Calculated properties

* zinc tin oxide (Zn2SnO4) (P4_122, tetragonal), substitutional tungsten impurity at the tin site (WSn): r2SCAN with HSE06 band edges + a polaron self-interaction correction (remark: such peaks were too low in GaN) photoluminescence peak energy for radiative recombination of a valence-band hole with the defect in charge state +1 1.48 eV
* Ge, substitutional chromium (CrGe), uncharged, 2 unpaired e⁻: PBEsol (partly with r2SCAN force constants) + T-matrix and Boltzmann transport (remark: the same calculation in r2SCAN missed its lab check; leaves out scattering by the defect's spin or reorientation; from a small supercell, whose images affect the defect strongly; the host's gap nearly or wholly closes in this functional; sensitive to a small gap between the defect's levels) concentration of defects at which the phonon thermal conductivity at 300 K falls by 10% 9.2e+18 cm^-3, concentration of defects at which the phonon thermal conductivity at 300 K falls by 50% 1.9e+20 cm^-3
* TS2 (aqueous Si–N cleavage by H2F3⁻, Si(CH3)(NH2)2-NHSiH3 cluster model of SiCN), 3 further explicit waters, etchant at 1 mol/L, associative path; at this point: 2 H transfers: B3LYP-D4/C-PCM r(Si–N_leaving) 1.732 Å, imag. freq. (abs. value) 710 1/cm
* amorphous SiO2 with 4.1 OH per nm², band of the bend of OH bonded to Si (the lower in wavenumber of 2 such; 2 modes per cell) at the reacting site before the step O-H* + O-HfBr3* → (O)2HfBr2* + HBr (earlier: HfBr4 binds at O-H and loses Br as HBr), 1.5 nm² cell: PBEsol (remark: such values missed their lab check in r2SCAN+rVV10; one small patch, and a learned potential made the glass) ω_harm (intensity-weighted mean) 862 1/cm
* Ru (P6_3/mmc, hexagonal), cleavage fracture on a (0001) plane decorated with Au_Ru substitutional defects, 1 Au per 4 primitive in-plane unit cells (planar density 3.95 × 10¹⁴ cm⁻²), electrically neutral cell, fracture plane between layers initially 2.13 Å apart: r2SCAN (remark: this method missed its lab check) change in relaxed ideal work of fracture per Au atom (energy at the new surface minus that in the bulk, negative if embrittling) -1.73 eV, change in relaxed work of separation ΔW_sep/W_sep,0 relative to the pure crystal -19.1 %
* the reaction Ti(N(CH3)2)3(Cp)* → Ti(N(CH3)2)2(Cp)* + N(CH3)2* on Si-terminated C54-TiSi2(111) precovered with 17.6 Ti per nm², 1.82 nm² cell: RPBE//rev-vdW-DF2 (remark: the surface itself rearranges; it binds differently on the clean surface) ETS(covered) − ETS(clean), both relative to the gas phase -1.36 eV
* gallium nitride (GaN), complex of a substitutional fluorine impurity at the nitrogen site and a gallium vacancy (FN–VGa), charge-state-specific ground-state geometry: r2SCAN (remark: the spin is unsure; not checked against measurements) ε(0/+1) − Ev 0.68 eV, d(ET − EV)/dp, +1/0 level -5 meV/GPa, pressure coefficient of the (+1/0) transition level relative to the conduction band, as depth below the CBM 41 meV/GPa
* reaction MoH2Cp2* + O* → MoH2(Cp)* + cyclo[CH(O)CHCHCHCH]* on Mo(321) precovered with 10.8 O per nm², 1.67 nm² of surface per periodic cell: RPBE//rev-vdW-DF2 (remark: an adsorbate's ring lies on the surface, and has nearly left its metal; an adsorbed state may be short-lived; it may split as it lands; the barrier may be far too high, as the path may not begin at the reactant's lowest pose; the layer rearranges into a higher form than its reference, and a lower one may exist; the barrier may be too low, as DFT didn't follow the whole path; DFT didn't follow the whole path) activation energy relative to the separately adsorbed reactants 2.57 eV
* thermal ALD of Cu on the Cu(111) surface from alternating pulses of [CuCl]3 and Zn(C2H5)2, doses: 10 Pa for 2 s then 100 Pa for 10 s, with 5 s purges: a mean-field microkinetic model on optB88-vdW//rev-vdW-DF2 (worse than guessing on published processes) (remark: this model missed its lab check; growth may be false or begin too cold, as the functionals may put it too far downhill; self-limited growth; the outcome rests on a by-product's vapour pressure, which is very unsure) net areal density of Cu atoms added per cycle at 100 °C 16 atoms/nm²
* WF6 adsorbed on AlN(0001), with three F for every four top Al atoms, coverage 1.00 per nm², intact: r2SCAN+rVV10 (remark: the slab has an unscreened polarization field; a bond of the surface opens) shortest bond from adsorbate W to surface F 2.07 Å, shortest bond from adsorbate F to surface Al 1.81 Å, maximum adsorption-induced W–F bond length change 0.242 Å
* CuCl (110) surface, ligand transfer Cl* + BBr3 → Br* + BClBr2, which hands Br to a top Cu atom (originally bonded to 3 Cl), simulation cell with a 1.60 nm² cross-section parallel to the surface: ωB97M-V//r2SCAN+rVV10 (remark: r2SCAN+rVV10 missed its lab check on barriers; the whole slab distorted, so it may not be the real surface) activation energy from the adsorbed state 0.78 eV, energy of the TS referenced to the separated reactants 0.16 eV, Ea,reverse relative to an intermediate 0.04 eV
* amorphous In-Ga-Zn-O (In:Ga:Zn = 1:1:2), O atom (bonded to 1 In, 1 Ga and 1 Zn; 3.74 Å from the defect) at an O vacancy (charge +2; the missing O was bonded to 2 Ga and 1 Zn; nearest metals Zn at 2.6 Å, Ga at 2.9 Å, Ga at 3.0 Å, Zn at 3.1 Å and Zn at 3.2 Å): HSE06 on r2SCAN geometries (remark: such values missed their lab check; a learned potential made the glass; includes a lasting rearrangement of the glass) C_Q (e²qQ/h) of ¹⁷O 4.43 MHz